We ran r2SCAN+rVV10 on RbAgO2 (space group Cmcm) and found that its calculated smallest direct band-gap energy E_g,dir is 1.82 eV.